Benchmark for NaLiS (P4/nmm)

Lattice constant a: measured: 4.026 Å (anti-PbFCl) | calculated: HSE06 hybrid DFT 4.016 Å; DFT (PBEsol) 3.993 Å; r2SCAN meta-GGA 4.011 Å
Lattice constant c: measured: 6.495 Å (anti-PbFCl) | calculated: r2SCAN meta-GGA 6.495 Å; HSE06 hybrid DFT 6.493 Å; DFT (PBEsol) 6.486 Å